DFT results

With r2SCAN meta-GGA, we obtain for polar orthorhombic (Pca21) ZrO2 with Y on 12.5% of the cation sites and compensating vacancies on 3.12% of the O sites ((001) film at -2% biaxial strain, one quasi-random Zr28Y4O62 cell, single domain, axis 1 the long one and 3 along the polarization as counted from fluorite) (remark: not checked against measurements; a more distorted form of the stress-free polar phase is lower; linear only in small strains) a C44 of 68 GPa, a C55 of 69 GPa and a C66 of 108 GPa. With r2SCAN meta-GGA, we obtain for the complex formed by a sulfur-on-oxygen substitution and hydrogen at an interstitial site in quartz (SiO$_2$) in P3$_2$21 (in its lowest form at each charge) (remark: not checked against measurements) a min eig(P$_{ij}$), elastic dipole tensor, q = -1, E$_F$ − E$_{VBM}$ = 0 (positive for expansion) of 6.3 eV, a middle principal elastic dipole moment at charge -1, Fermi level at VBM (sign convention: positive expands the crystal) of 8.3 eV and a highest principal component of the elastic dipole tensor, P$_{max}$ (charge state -1, Fermi level at the valence band maximum, positive for expansion of the host) of 11.2 eV. Calculations on a vacancy on the Si site near the interface of SiO$_2$ and relaxed Si$_{0.25}$Ge$_{0.75}$ (001) (0.2 Å into the amorphous SiO2 from interface 1, at a site bonded to 2 O + 2 Si) with HISS (remark: one site in one model; shallow levels aren't counted; the defect moves or rebonds away from this site; includes a wider rearrangement of the stack) yield a thermodynamically stable charge state for E$_F$ at the Si$_{0.25}$Ge$_{0.75}$ valence band maximum of 0.00 e and a stable charge state for the Fermi level at the Si$_{0.25}$Ge$_{0.75}$ conduction band minimum of -2 e. Calculations on an In atom (bonded to 6 O; 2.64 Å from the defect) at interstitial H (charge +1; as a hydroxyl; nearest metals Zn at 2.5 Å, In at 2.6 Å, In at 2.7 Å, Zn at 2.9 Å and In at 3.1 Å) in amorphous In-Ga-Zn oxide (In:Ga:Zn = 2:1:2) with HSE06 on r2SCAN geometries (remark: such values missed their lab check, which had only other elements; a learned potential made the glass) yield a ¹¹⁵In quadrupole coupling C_Q (eQV_zz/h) of 95 MHz. Calculations on Bi solute at the Σ17 (530)[001] symmetrical tilt GB in bcc Mo (one solute atom per 0.87 nm²) with r2SCAN meta-GGA (remark: only its sign was checked against measurements) yield a Rice-Wang embrittlement energy per solute atom, signed negative for embrittlers and positive for cohesion enhancers, solute not redistributed after cleavage of -2.29 eV and a change in ideal work of separation per area, solute remaining where cleavage leaves it of -0.42 J m⁻². Calculations on the complex formed by a nitrogen-on-oxygen substitution and hydrogen at an interstitial site in A-La$_2$O$_3$ (charge +1, spin 1/2, on the O site with 6 La at a mean 2.73 Å, about C1 symmetry, nucleus: N with 1 H at 1.03 Å and 6 La at 2.78 to 2.92 Å, part of the defect and with the most spin) with r2SCAN on HSE06 geometries (remark: this charge is never the stable one; in a test radical the isotropic part was over 25% off the all-electron value) yield a ¹⁴N isotropic hyperfine coupling constant of 42.2 MHz and a nitrogen-14 anisotropic hyperfine parameter (A∥ − a)/2 of 36.7 MHz. Calculations on an In atom (bonded to 6 O; 3.54 Å from the defect) at an O vacancy holding one H (charge +1; as H on metal; the missing O was bonded to 4 In; nearest metals In at 2.1 Å, In at 2.2 Å, In at 2.2 Å, In at 2.4 Å and In at 3.8 Å) in indium zinc oxide (amorphous, 5 In per 1 Zn) with r2SCAN meta-GGA (remark: not checked against measurements; a learned potential made the glass; includes a lasting rearrangement of the glass; without the cell's charged background, about 0.2 eV higher per unit of positive charge; with the core hole its sign may differ) yield an initial-state In 1s core-level binding energy shift relative to the In average in the defect-free film of -0.22 eV and an initial-state contribution to the In 1s binding energy shift, referenced to the same atom with no defect present of -0.12 eV. Calculations on a platinum-on-niobium substitution in Nb$_2$N in P$\bar{3}$1m with r2SCAN meta-GGA yield a q$_{Bader}$(Pt) of -0.98 e, a μ(Pt) of 0 μ_B, a relaxation volume of 1.6 Å³, a minimum Pt-N distance of 2.32 Å and a minimum Pt-Nb distance of 2.67 Å.